Computed values

heavily doped InP (F-43m) with 3.7% substitution of P by S ([S] = 7.3×10²⁰ cm⁻³), r2SCAN+rVV10-optimized lattice of the undoped material, ordered uncharged dopants by DFT (r2SCAN) (remark: the same calculation in HSE06 missed its lab check) -> relative SOC correction to m_opt for the undoped host with rigid bands at the same electron concentration n 1 %
tetragonal SnO2 (P42/mnm) doped with 8.6×10²⁰ cm⁻³ W (3.12% of the Sn sites), neutral dopants arranged periodically, cell fixed to the undoped r2SCAN cell by DFT (r2SCAN) (remark: the same calculation in HSE06 missed its lab check) -> relative SOC correction to m_opt for the undoped host with rigid bands at the same electron concentration n 0.0 %
heavily doped SiGe (F-43m) with 1.56% substitution of Ge by B ([B] = 3.7×10²⁰ cm⁻³), ordered alloy, periodically repeated neutral dopants, lattice constants fixed at the undoped r2SCAN values by DFT (r2SCAN) (remark: the same calculation in HSE06 missed its lab check) -> effect of spin-orbit interaction on the optical effective mass m*_opt (pure host, rigid bands, equal hole count) 14 %
2H polytype of MoSe2 (P63/mmc) with niobium replacing 12.5% of the molybdenum (2.0×10²¹ dopant atoms per cm³), layered crystal in bulk form, ordered neutral dopants, lattice vectors from the r2SCAN+rVV10-relaxed undoped crystal by r2SCAN on r2SCAN+rVV10 geometries (remark: the same calculation in HSE06 missed its lab check) -> effect of spin-orbit interaction on the optical effective mass m*_opt (pure host, rigid bands, equal hole count) 5 %
Ge (Fd-3m) substitutionally doped with 1.4×10²¹ cm⁻³ In (3.12 at.%), periodic array of neutral dopants, at the undoped r2SCAN lattice, conduction band edge taken at L by DFT (r2SCAN) (remark: the same calculation in HSE06 missed its lab check) -> effect of spin-orbit interaction on the optical effective mass m*_opt (pure host, rigid bands, equal hole count) 9 %
SnO2 (P42/mnm) with W on 2.08% of the Sn sites (5.7×10²⁰ cm⁻³), periodic array of neutral dopants, at the undoped r2SCAN lattice by DFT (r2SCAN) (remark: the same calculation in HSE06 missed its lab check) -> relative SOC correction to m_opt for the undoped host with rigid bands at the same electron concentration n 0.0 %
GaAs (F-43m) with a substitutional beryllium concentration of 1.4×10²¹ cm⁻³ (6.25% of the gallium sublattice), neutral dopants arranged periodically, cell fixed to the undoped r2SCAN cell by DFT (r2SCAN) (remark: the same calculation in HSE06 missed its lab check) -> effect of spin-orbit interaction on the optical effective mass m*_opt (pure host, rigid bands, equal hole count) 17 %
W-site-doped 2H-WSe2 (P63/mmc) with an atomic ratio Nb/(W + Nb) of 3.12% (5.0×10²⁰ cm⁻³), layered crystal in bulk form, ordered neutral dopants, lattice vectors from the r2SCAN+rVV10-relaxed undoped crystal by r2SCAN on r2SCAN+rVV10 geometries (remark: the same calculation in HSE06 missed its lab check) -> effect of spin-orbit interaction on the optical effective mass m*_opt (pure host, rigid bands, equal hole count) -17 %